the Σ = 5 (210) symmetric tilt boundary about [001] in fcc copper decorated with substitutional bismuth (one Bi atom per 0.14 nm² of boundary, pulled along its normal at 0 K with the lateral lattice held, 30-site bicrystal 3.6 Å across at its narrowest with boundaries 12 Å apart, strain counted from the clean bicrystal's length, tension positive) was studied in RPBE, where its normal stress at 18% strain equals 7.9 GPa and its normal stress at 19.5% strain equals 8.5 GPa. Within RPBE, interstitial C at the Σ3 (111)[1-10] symmetric tilt grain boundary in bcc W (one C atom per 0.17 nm² of boundary, pulled along its normal at 0 K with the lateral lattice held, 30-site bicrystal 4.5 Å across at its narrowest with boundaries 14 Å apart, strain counted from the clean bicrystal's length, tension positive) (remark: not fully relaxed; a rearranged structure's, as it has already given way in part) is found to have a normal stress at 27% strain of 28.7 GPa. Within RPBE, interstitially segregated N at the Σ3 (111)[1$\bar{1}$0] STGB in bcc Mo (one N atom per 0.17 nm² of boundary, pulled along its normal at 0 K with the lateral lattice held, 30-site bicrystal 4.5 Å across at its narrowest with boundaries 14 Å apart, strain counted from the clean bicrystal's length, tension positive) (remark: not fully relaxed) is found to have a normal stress at 19.5% strain of 20.7 GPa and a normal stress at 21% strain of 20.6 GPa.